formula	space group	case	theory	theoretical band-gap energy [eV]
MgLaYAg	P4mm	(110) surface, 10.6 Å film	MS-PBEl	0.00
ZrRb2Cl2I4	C2/m, #12	-	r2SCAN	2.26
Mo3W4Ta4	C2/m, #12	-	HSE06	0.00
ZnCdMgSe3	Imm2, #44	-	HISS	2.71